DFT results

Within DD-RSH-CAM, Sb on Mg's site in Mg3CdTe4 (space group P-43m) (an ordered alloy) is found to have a nearest-neighbour Sb–Te distance, charge state +3 of 2.76 Å, a Sb displacement from the ideal lattice site, charge state +3 of 0.01 Å, a nearest-neighbour Sb–Te distance, charge state +2 of 2.85 Å, a Sb displacement from the ideal lattice site, charge state +2 of 0.01 Å, a nearest-neighbour Sb–Te distance, charge state 0 of 2.93 Å and a Sb displacement from the ideal lattice site, charge state 0 of 0.84 Å.